Computed values

zinc-blende InAs [#216]
functional: GGA-PBEsol
calculated energy separation between the highest filled and lowest empty states: 0.000 eV

MgCaAsBr [#25], neutral vacant magnesium site, 32-atom simulation cell
functional: HSE
calculated energy separation between the highest filled and lowest empty states: 1.211 eV
total magnetization of the cell: 2 μ_B
largest single-site spin moment (m_max): 0.357 μ_B

SnGe2Si5 [R3m]
functional: WC
calculated energy separation between the highest filled and lowest empty states: 0.087 eV

NiSr2TeO6 [#87], substitutional lutetium on the strontium site, substituted fraction x = 1/6
functional: GGA-PBEsol
remark: not the ground state
calculated energy separation between the highest filled and lowest empty states: 0.000 eV

Al3As2P [P3m1], Fe substituting for Al (next to 3 As and 1 P), 1 in 12
functional: GGA-PBEsol
remark: doubtful: the moment doesn't fit the electron count, so bands are partly filled on this k-mesh
calculated energy separation between the highest filled and lowest empty states: 0.000 eV

Ge3Si [P-4m2], In substituting for Si, 1 in 8
functional: optB88-vdW
calculated energy separation between the highest filled and lowest empty states: 0.000 eV

BiSbTe3, neutral tellurium antisite on the bismuth site in a sheet, 20-atom simulation cell
functional: DFT-LDA
calculated energy separation between the highest filled and lowest empty states: 0.000 eV
calculated widest DOS gap near the Fermi level EF: 0.210 eV

HfTe2 [#227]
functional: GGA-PBE
calculated energy separation between the highest filled and lowest empty states: 0.000 eV

Ga4In2Se3S3 [#8], substitutional silicon on the gallium site (next to 1 In, 2 S and 1 Se), Si doping level: 25%
functional: PBE+D3(BJ)
calculated energy separation between the highest filled and lowest empty states: 0.000 eV

SrCaH4 [Pmn21], O substituting for H (3-fold site), 6.25% O
functional: mBJ
remark: doubtful
calculated energy separation between the highest filled and lowest empty states: 0.000 eV

SnTi3Se8, neutral vacant selenium site (next to 3 Ti) in a sheet, 36-atom simulation cell
functional: GGA-PBE
calculated energy separation between the highest filled and lowest empty states: 0.000 eV

Al2NP [P3m1], under +1% of biaxial strain in the (0001) plane (on the ordered crystal's own axes)
functional: SCAN
calculated energy separation between the highest filled and lowest empty states: 0.000 eV